Simulation summary

HSE06+D3 gives monoclinic TiSeS4 [P2/m] an average of the 6 shortest interatomic distances from the Ti site of 2.419 Å.
GGA-PBEsol gives monoclinic GaTiAg2O4 [C2/m] an average of the 6 shortest interatomic distances from the Ti site of 2.022 Å.